Computed values

[r2SCAN] Mo3Al [Pm-3n], free-standing 0.64 nm diameter [110] nanowire, 15 atoms per repeat, as Al4Mo11, in a competing spin state with moments of up to 0.05 μB that sum to 0.29 μB (remark: not checked against measurements; another spin state competes): ballistic conductance per cross-sectional area (300 K, current along the wire) = 0.442 ×10¹⁵ S/m²
[HISS] interstitial H near the interface of SiO2 on Si0.75Ge0.25(001) strained to Si, 0.6 Å into the amorphous SiO2 from interface 1, bonded to 1 Si at charge +1, bonded to 1 Si at charge -1 (remark: one site in one model; one charge is only metastable; includes a wider rearrangement of the stack; its rebonding leaves an atom further out short of a bond; the same calculation in HSE06 missed its lab check): transition level above valence band of Si0.75Ge0.25 (0/-1) = 1.27 eV
[DD-PBE0 on HSE06 geometries] zinc-blende indium monophosphide, point defect In_P, charge +2, spin 1, about C3v symmetry, nucleus: In with 3 P at 2.52 to 2.55 Å and 1 In at 2.85 Å, 2.85 Å from the atom with the most spin, mean of 3 alike (remark: the ground state is unsure; the isotropic part lacks core polarization): isotropic ¹¹⁵In hyperfine coupling a = 71.3 MHz, axial ¹¹⁵In hyperfine coupling b (A∥ = a + 2b) = 43.0 MHz
[HSE06] oxygen vacancy (V_O) in low-density amorphous InGaZnO₄ (ρ = 4.75 g/cm³), 168-atom supercell, sample 7, E_F at the CBM, referenced to ½O₂ (remark: a learned potential made the glass; not checked against measurements): formation energy at the most stable site (charge 0) = 2.22 eV
[ωB97X-D3(BJ)] gaseous Zr(GeH2Cl)Cl3: dipole moment = 2.78 D
[r2SCAN] amorphous Ga-Zn oxide (Ga:Zn = 1:2), O atom (bonded to 2 Ga and 1 Zn; 2.78 Å from the defect) at an O vacancy holding two H (charge 0; as two H on metals; the missing O was bonded to 2 Ga and 1 Zn; nearest metals Zn at 1.7 Å, Ga at 2.3 Å, Ga at 2.3 Å, Zn at 3.4 Å and Ga at 3.4 Å) (remark: not checked against measurements; a learned potential made the glass; with the core hole its sign may differ): initial-state O 1s binding-energy shift (relative to its element's mean in the defect-free film) = -0.04 eV, initial-state O 1s binding-energy shift (relative to the same atom without the defect) = 0.02 eV
[DD-PBE0 on HSE06 geometries] alpha-Al2O3 [R-3c], La on Al's site next to Si on Al's site, charge 0, spin 1/2, about C1 symmetry, nucleus: Si with 3 O at 1.69 to 1.72 Å, part of the defect and with the most spin (remark: this charge is never the stable one): net spin on the atom (in its Voronoi cell) = 0.511 electrons
[rev-vdW-DF2] elementary step SiH₂I₂* → SiHI₂* + H* on the I-precovered (6.3 per nm²) Si-terminated PtSi(011) surface, axes b < a < c, 1.58 nm² surface supercell (remark: not checked against measurements; the surface itself rearranges): reaction energy (each species adsorbed separately) = 0.72 eV